Simulation summary

Within r²SCAN+D4, I-Cu2MoS4 is found to have a cell volume per atom of 20.9 Å3/atom.